Computed values

crystal  space group  functional  remark  result
AlInS3  R3c  r2SCAN  -  net magnetic moment μ 0.0 μ_B/atom
CuO5Pb4  P2_1/m  r2SCAN  -  maximum atomic magnetic moment μ_max 0.53 μB; spontaneous magnetization 0.00 T; lowest energy among non-FM spin configurations, referenced to FM -110 meV per magnetic atom
As2Ru2Sr  I4/mmm  PBEsol  -  formation energy per atom -0.7 eV per atom
O8Pt3Sr2  C2/m  r2SCAN  -  G 65 GPa; Young's modulus 169 GPa
Mg2B2O5  P21/c  PBE0  -  net magnetic moment μ 0.0 μ_B/atom
monoclinic HKO  P2_1  PBE  -  calculated E_g^dir 3.70 eV
MnN5U4  Immm  r2SCAN  the magnetic order is undecided  net magnetic moment μ 0.0 μ_B/atom
Co2RhSe4  Imma  r²SCAN+rVV10  -  net magnetic moment μ 0.0 μ_B/atom
Br5Cs4Rb  Immm  HSEsol  -  calculated E_g^dir 5.43 eV; density ρ 3.72 g/cc; ΔE vs. competing phases 3 meV per atom
Fe2N3Re  P-6m2  r2SCAN  -  net magnetic moment μ 0.0 μ_B/atom
Ni2Sb8Ti7  Cm  r2SCAN  -  net magnetic moment μ 0.0 μ_B/atom
Cs2Co3S4  Ibam  r²SCAN+rVV10  -  maximum atomic magnetic moment μ_max 2.24 μB; spontaneous magnetization 0.00 T; lowest energy among non-FM spin configurations, referenced to FM -156 meV per magnetic atom
F7Gd2Rb  Cmmm  PBE  -  formation energy per atom -3.8 eV per atom
CPtSc2  P6_3/mmc  r2SCAN  -  volume per atom 16 Å³/atom
Ni2Si2Y  I4/mmm  r2SCAN  -  G 78.4 GPa; Young's modulus 199 GPa
F6NaP  Fm-3m  r²SCAN0  -  calculated E_gap 11.3 eV
Ta2NbN3  P-62m  r2SCAN  -  density ρ 12.73 g/cc; ΔE vs. competing phases 12 meV per atom; cohesive energy (E_coh) 7.46 eV per atom; electronic DOS g(E_F) 0.03 per eV per atom
B2CoFe5  C2/m  r2SCAN  -  net magnetic moment μ 1.8 μ_B/atom
Br6CuInNa2  R3  HSE06  -  calculated E_gap 2.6 eV
F8Fe3  C2/m  r²SCAN+U  -  volume per atom 13 Å³/atom
CoLi2Ni3O8  Cm  r²SCAN+U  the magnetic order is undecided  maximum atomic magnetic moment μ_max 2.80 μB; spontaneous magnetization 0.27 T
FeMnN3Si  Cc  r2SCAN  -  formation energy per atom -0.7 eV per atom
Cs2FeO5P  Ama2  r²SCAN+U  -  volume per atom 20 Å³/atom
beta-O7V2Zn2  -  r²SCAN+U  -  net magnetic moment μ 0.0 μ_B/atom
CoMnNa2O4  Imma  PBE, unrelaxed  -  mean altermagnetic band splitting calculated with PBE 0.077 eV; maximum altermagnetic spin splitting (PBE) 0.40 eV; current spin polarization P along the most favorable direction (DFT-PBE) 26 %; maximum local magnetic moment (PBE) 3.11 μB
Ba3N2OZn  P4/mmm  r2SCAN  -  volume per atom 22 Å³/atom
Ge4Ir4Lu3  Immm  r2SCAN  -  volume per atom 17 Å³/atom
ErS2  P2_1/c  PBEsol  -  density ρ 6.83 g/cc
HfIr2Ni  Fm-3m  r2SCAN  -  net magnetic moment μ 0.0 μ_B/atom
CuP2Ti3  P-4m2  r2SCAN  -  density ρ 5.29 g/cc; ΔE vs. competing phases 136 meV per atom; cohesive energy (E_coh) 5.04 eV per atom; electronic DOS g(E_F) 0.60 per eV per atom
Ba4CaS5  R-3m  G0W0 with the Bethe-Salpeter equation (from r²SCAN)  estimated for the indirect exciton, with the direct one at 3.72 eV  calculated optical energy gap from BSE on top of G0W0 3.44 eV
B2Be2O5  Ccc2  evGW0  -  calculated E_gap 10.7 eV